## ordered Si0.5Sn0.25Ge0.25 in Cc, No. 9, [001] axis strained uniaxially by -1%
HSE06 results
frequency of the lowest Γ-point optical mode (negative values denote imaginary frequencies): 79.05 cm-1

## Hf2ZrTe3S2Se in Cm, No. 8
rVV10 results
computed band gap Eg: 0.00 eV

## Rb2LuGaBr6 in R-3, No. 148
WC results
atomic volume: 34.8 A^3/atom

## VWB2 in Amm2, No. 38, P = 10 GPa
PBEsol results
mean density of states in a window of roughly ±0.2 eV centred on EF: 0.422 states/eV per atom
⟨vF⟩: 4.965 10⁵ m/s

## Rh3CoGa2 in P-3m1, No. 164
MN15-L results
magnetic moment per atom: 0.49 μB/atom

## MgAgInTe3 in Cm, No. 8, keeping the MgAgGaTe3 lattice
HSE03 results
computed lowest direct band-gap energy E_dir: 1.208 eV

## Mg3Zn2S3Se2 in R3m, No. 160, [1-100] axis strained uniaxially by -2.25%
PBEsol results
remark: without LO-TO splitting
highest phonon wavenumber at q = 0 (without LO–TO splitting): 385 cm-1

## GeBi4Te7 in P-3m1, No. 164, uniaxial [11-20] strain of -2.4%, laterally clamped
r2SCAN+rVV10 results
remark: without LO-TO splitting
highest phonon wavenumber at q = 0 (without LO–TO splitting): 157 cm-1